Simulation summary

Formula, Case, Theory, Remark, Result
the gas-phase dissociation Ge(OH)⁻ → Ge + OH⁻, -, ωB97M-V//ωB97X-D3(BJ), not checked against measurements; an atom's spin-orbit lowering may be too small, dissociation energy at 0 K 3.03 eV
elementary step CH₃NH₂* → CH₂NH₂* + H* at the Hf/N-terminated (100) surface of HfN, -, optB88-vdW//rev-vdW-DF2, the same calculation in rev-vdW-DF2 missed its lab check; the program warned about an electronic state, reaction barrier measured from the adsorbed reactant 1.41 eV; transition-state energy relative to the gas-phase reactant 0.14 eV
"elementary step CH₃NC(CH₃)(O)NCH₃* → Me-amd* + O* on Ru(101̄5) (Me-amd = N,N'-dimethylacetamidinate)", "Me-amd: N,N'-dimethylacetamidinate", harmonic transition-state theory on RPBE//rev-vdW-DF2, -, "lg(k_fwd/s⁻¹) at 200 °C 9.5; lg(k_fwd/s⁻¹) at 300 °C 10.2; lg(k_fwd/s⁻¹) at 400 °C 10.7; lg(k_rev/s⁻¹) at 300 °C, site-normalised, unit coverages -11.5"
(100) surface of HfF₄, "reaction Hf(NMe2)2* + F* + Ga(NMe2)3(g) → Hf(NMe2)3* + GaF(NMe2)2(g) at a top Hf atom (originally bonded to 6 F), cell area 1.52 nm²", r2SCAN+rVV10, not checked against measurements; a state may be metastable, reaction energy of the ligand's uptake 1.38 eV
cleavage of the Si–H bond in the SiGe cluster model Si(GeH₃)₃-H by aqueous F⁻, "with 3 extra explicit water molecules and 1 M etchant, via an associative route", r2SCAN-D4/SMD//B3LYP-D4, this method missed its lab check, "Gibbs energy change ΔG for forming the prereaction complex from the separated reactants at 25 °C 30.1 kJ/mol; ΔG of TS1 for Si-F bond formation at 25 °C with respect to the separate reactants 71.8 kJ/mol; Gibbs free energy of the intermediate (adduct) relative to the separated reactants at 25 °C 53.0 kJ/mol; ΔG‡ of TS2 (Si–H scission with H transfer, 25 °C) measured from the separated reactants 110.7 kJ/mol; ΔG of the product complex vs. separated reactants (25 °C) -6.4 kJ/mol"
amorphous InGaZnO4 with 6.9 OH per nm², "surface In atom (bonded to 4 O; 4.3 Å below the adsorbate-free surface's top heavy atom) beside the adsorbed product of the step O-H* + O-GaMe2* → (O)2GaMe* + CH4 (earlier: GaMe3 binds at O-H and loses Me as CH4), coverage 0.86 per nm²", PBEsol ΔSCF on r2SCAN+rVV10 geometries, "its lab check passed, but had no case like this; one small patch, and a learned potential made the glass; the surface is metastable, as it has a lower form; the product may have lower forms", E_B(In 3d5/2) − E_B(substrate In 3d5/2) 0.30 eV
reaction Mo(N(CH3)2)2* + H* → Mo(N(CH3)2)* + HN(CH3)2* on Mo(110), -, harmonic transition-state theory on optB88-vdW//rev-vdW-DF2, "the same calculation in rev-vdW-DF2 missed its lab check on barriers; the saddle is only one stage's, and another may be higher; DFT didn't follow the whole path", "log10 of the forward rate coefficient in s⁻¹ per surface site at 200 °C, for unit coverages of the reactants -6.2; log10 of the forward rate coefficient in s⁻¹ per surface site at 300 °C, for unit coverages of the reactants -2.8; log10 of the forward rate coefficient in s⁻¹ per surface site at 400 °C, for unit coverages of the reactants -0.4; lg(k_rev/s⁻¹) at 300 °C, site-normalised, unit coverages 9.2"
"acetic acid adsorbed on chlorinated monoclinic HfO2(-111), with 2.3 terminal Cl and 6.9 bridging Cl per nm²", "undissociated, 0.76 molecules/nm²", RPA@PBEsol//r2SCAN+rVV10, not checked against measurements, E_ads (negative for stable adsorption) -0.53 eV
bare (110) face of tungsten, "reaction MoCl5 → MoCl4* + Cl* at a full inhibitor layer of butyltrihydroxysilane (bound by Si(nBu)(OH)3 → SiC4H11O3* + ½ H2; 5.4 per nm²), 1.48 nm² surface unit cell, gas-phase pressure of 10 Pa", transition-state theory on optB88-vdW//r2SCAN+rVV10, "not checked against measurements; each molecule is taken to wait as the bound ion; from a constrained structure, not a true saddle; the adsorbed precursor is ionized, so this holds only at about one per cell; the final products' energy is unknown; the inhibitors move aside, over an unknown barrier; with estimated vibrations", "log₁₀ of the net reaction rate per surface site (s⁻¹) at 250 °C, side reactions ignored -44.8; log₁₀ of the net reaction rate per surface site (s⁻¹) at 400 °C, side reactions ignored -32.7; log₁₀ of the net reaction rate per surface site (s⁻¹) at 550 °C, side reactions ignored -26.9"
Co(0001) (clean surface), "ordered monolayer of the carboxylic acid C7H6O2 (R-COOH → RCOO* + ½ H2, R = phenyl), 2-molecule cell, 3.81 molecules/nm²", rev-vdW-DF2, this kind of calculation missed its lab check; such tilts were far too large, average tilt of the tails away from the perpendicular to the surface 10 deg
N-Si2 dangling bond near the polar GaN/Si₃N₄ interfaces, "1.8 Å into the amorphous Si3N4 from interface 2, the N face, (000-1), of GaN against Si3N4, total charge 0, reaction: N-H → bare N + H on a nearby anion", DFT-HSE06, one path at one site in one model; not checked against measurements, forward reaction barrier 1.26 eV; barrier height for the reverse reaction 1.17 eV; E_FS − E_IS 0.09 eV
amorphous In-Ga-Zn oxide (In:Ga:Zn = 3:1:1), "O atom (bonded to 2 In and 1 Ga; 3.44 Å from the defect) at an O vacancy (charge 0; the missing O was bonded to 2 In and 2 Zn; nearest metals In at 1.7 Å, Zn at 2.1 Å, In at 2.2 Å, Zn at 2.6 Å and Ga at 3.2 Å)", DFT-r2SCAN, such values missed their lab check; a learned potential made the glass, ¹⁷O QCC (C_Q) 3.75 MHz; EFG asymmetry parameter η 0.34
CH₃NCH₂ on the Al/Ir-terminated (110) surface of IrAl, -, detailed balance with unit sticking on rev-vdW-DF2, this method missed its lab check on binding energies, log10(k_des/s⁻¹) at 200 °C 1.4; log10(k_des/s⁻¹) at 300 °C 4.3; log10(k_des/s⁻¹) at 400 °C 6.3
dissociation of adsorbed SiF₂I into adsorbed SiFI and F on Si/Ti-terminated C54 TiSi₂(131) (a < b < c setting), -, RPBE//rev-vdW-DF2, -, reaction barrier measured from the adsorbed reactant 0.52 eV
WAlB MAB phase, "r2SCAN-relaxed structure, c < a < b", LAK + Boltzmann transport with a constant mean free path, the same calculation in r2SCAN missed its lab check; so anisotropic that a polycrystal's value can lie far from the mean, Hall carrier concentration n_H at 295 K (from the magnitude of the mean R_H) 0.653 ×10²² cm⁻³; μ_H/λ at 295 K (mean free path λ in nm) 4.10 cm² V⁻¹ s⁻¹
gaseous InCl2(OMe), name: dichloro(methoxo)indium, ωB97M-V without VV10//ωB97X-D3(BJ), -, net dipole moment 1.34 D